First-principles data

[r2SCAN meta-GGA] CrFeRuSi (F-43m): nearest neighbours (Cr–Fe) = 2.48 Å, nearest neighbours (Cr–Ru) = 2.48 Å, nearest neighbours (Fe–Si) = 2.48 Å
[r2SCAN meta-GGA] TiCrMnAl (F4̄3m): formation energy = -0.20 eV per atom